First-principles data

BEEF-vdW on rev-vdW-DF2 geometries run on bare tetragonal SrTiO3(001), TiO2-ended, ordered monolayer of the phosphonic acid C6H7O3P (R-PO(OH)2 → RPO3H* + H*, R = phenyl, H* on a surface anion), 2.2 molecules per nm², 2 per cell (remark: not checked against measurements) finished: energy of reaction per attached molecule starting from the unfunctionalised substrate and the gas (negative if downhill) = -2.87 eV
optB88-vdW on rev-vdW-DF2 geometries run on uncoated rutile-phase TiO2(110), ordered monolayer of the phosphonic acid C7H9O3P (R-PO(OH)2 → RPO3H* + H*, R = benzyl, H* on a surface anion), 5.23 molecules per square nanometre, with 2 in the computational cell (remark: not checked against measurements; sensitive to the slab's thickness; not every molecule is bonded to the surface; protons moved, so the layer isn't quite the equation's product) finished: energy of reaction per attached molecule starting from the unfunctionalised substrate and the gas (negative if downhill) = -2.36 eV
optB88-vdW on rev-vdW-DF2 geometries run on pristine Ni(111), ordered monolayer of the phosphonic acid C18H39O3P (R-PO(OH)2 → RPO3H* + ½ H2, R = octadecyl), 4.81 molecules per square nanometre, with 1 in the computational cell (remark: not checked against measurements) finished: energy of reaction per attached molecule starting from the unfunctionalised substrate and the gas (negative if downhill) = -3.61 eV
rev-vdW-DF2 run on pristine Pt(111), ordered monolayer of the carboxylic acid C12H24O3 (R-COOH → RCOO* + ½ H2, R = 11-hydroxyundecyl), 5 molecules per square nanometre, with 1 in the computational cell (remark: not checked against measurements) finished: energy of reaction per attached molecule starting from the unfunctionalised substrate and the gas (negative if downhill) = -1.16 eV, energy change per unit area on reaction of the gas with the uncoated surface (negative if energy is released) = -5.8 eV/nm², work function Φ of the uncoated substrate = 5.98 eV
optB88-vdW on rev-vdW-DF2 geometries run on bare wurtzite ZnO(10-10), ordered monolayer of the carboxylic acid C3H6O2 (R-COOH → RCOO* + H*, R = ethyl, H* on a surface anion), 4.47 molecules per square nanometre, with 3 in the computational cell (remark: not checked against measurements) finished: energy of reaction per attached molecule starting from the unfunctionalised substrate and the gas (negative if downhill) = -2.26 eV
BEEF-vdW on rev-vdW-DF2 geometries run on bare AlN(10-10), ordered monolayer of the phosphonic acid C2H7O3P (R-PO(OH)2 → RPO3H* + H*, R = ethyl, H* on a surface anion), 3.24 molecules per nm², 1 per cell (remark: not checked against measurements; protons moved, so the layer isn't quite the equation's product) finished: energy of reaction per attached molecule starting from the unfunctionalised substrate and the gas (negative if downhill) = -6.37 eV
rev-vdW-DF2 run on bare Ag(111), ordered monolayer of the alcohol C10H5F17O (R-OH → RO* + ½ H2, R = 1H,1H,2H,2H-perfluorodecyl), 2.32 molecules per nm², 1 per cell (remark: not checked against measurements) finished: energy of reaction per attached molecule starting from the unfunctionalised substrate and the gas (negative if downhill) = -0.41 eV, energy change per unit area on reaction of the gas with the uncoated surface (negative if energy is released) = -0.9 eV/nm², work function Φ of the uncoated substrate = 4.77 eV
rev-vdW-DF2 run on bare monoclinic ZrO2(-111), ordered monolayer of the phosphonic acid C6H6F9O3P (R-PO(OH)2 → RPO3H* + H*, R = 1H,1H,2H,2H-perfluorohexyl, H* on a surface anion), 3.38 molecules per nm², 3 per cell (remark: not checked against measurements) finished: energy of reaction per attached molecule starting from the unfunctionalised substrate and the gas (negative if downhill) = -3.39 eV, energy change per unit area on reaction of the gas with the uncoated surface (negative if energy is released) = -11.5 eV/nm²
rev-vdW-DF2 run on pristine Au(111), ordered monolayer of the phosphonic acid C18H39O3P (R-PO(OH)2 → RPO3* + H2, R = octadecyl), 3.43 molecules per square nanometre, with 1 in the computational cell (remark: not checked against measurements; without the herringbone reconstruction) finished: energy of reaction per attached molecule starting from the unfunctionalised substrate and the gas (negative if downhill) = -0.17 eV, energy change per unit area on reaction of the gas with the uncoated surface (negative if energy is released) = -0.6 eV/nm², work function Φ of the uncoated substrate = 5.47 eV
BEEF-vdW on rev-vdW-DF2 geometries run on bare TiN(100) surface, ordered monolayer of the alkyne C12H5F17 (R-C≡CH → RCC* + ½ H2, R = 1H,1H,2H,2H-perfluorodecyl), 2.8 molecules per square nanometre, with 1 in the computational cell (remark: not checked against measurements) finished: energy of reaction per attached molecule starting from the unfunctionalised substrate and the gas (negative if downhill) = -0.98 eV, work function Φ of the uncoated substrate = 3.15 eV
BEEF-vdW on rev-vdW-DF2 geometries run on pristine Ir(111), ordered monolayer of the phosphonic acid C8H19O3P (R-PO(OH)2 → RPO3* + H2, R = octyl), 3.93 molecules per square nanometre, with 1 in the computational cell (remark: not checked against measurements; a thicker slab probably binds a little more strongly) finished: energy of reaction per attached molecule starting from the unfunctionalised substrate and the gas (negative if downhill) = -0.88 eV
optB88-vdW on rev-vdW-DF2 geometries run on pristine Al(111), ordered monolayer of the carboxylic acid C8H8O2 (R-COOH → RCOO* + ½ H2, R = benzyl), 4.15 molecules per square nanometre, with 2 in the computational cell (remark: not checked against measurements; a thicker slab binds a little more weakly) finished: energy of reaction per attached molecule starting from the unfunctionalised substrate and the gas (negative if downhill) = -2.43 eV
r2SCAN+rVV10 on rev-vdW-DF2 geometries run on clean monoclinic HfO2(001), ordered monolayer of the thiol C7H8S (R-SH → RS* + H*, R = benzyl, H* on a surface anion), 2.53 molecules per square nanometre, with 2 in the computational cell (remark: not checked against measurements; the surface may rebuild to a lower form; includes a rearrangement of the surface) finished: energy of reaction per attached molecule starting from the unfunctionalised substrate and the gas (negative if downhill) = -2.27 eV
r2SCAN+rVV10 on rev-vdW-DF2 geometries run on bare rutile SnO2(110), ordered monolayer of the alcohol C18H38O (R-OH → RO* + H*, R = octadecyl, H* on a surface anion), 2.33 molecules per nm², 1 per cell (remark: not checked against measurements; sensitive to the slab's thickness) finished: energy of reaction per attached molecule starting from the unfunctionalised substrate and the gas (negative if downhill) = -3.55 eV
optB88-vdW on rev-vdW-DF2 geometries run on pristine Cu(100), ordered monolayer of the amine C10H6F17N (R-NH2 → RNH2*, R = 1H,1H,2H,2H-perfluorodecyl), 3.16 molecules per square nanometre, with 1 in the computational cell (remark: not checked against measurements) finished: energy of reaction per attached molecule starting from the unfunctionalised substrate and the gas (negative if downhill) = -1.98 eV
optB88-vdW on rev-vdW-DF2 geometries run on pristine Ru(0001), ordered monolayer of the phosphonic acid C18H39O3P (R-PO(OH)2 → RPO3H* + ½ H2, R = octadecyl), 3.97 molecules per square nanometre, with 1 in the computational cell (remark: not checked against measurements) finished: energy of reaction per attached molecule starting from the unfunctionalised substrate and the gas (negative if downhill) = -4.20 eV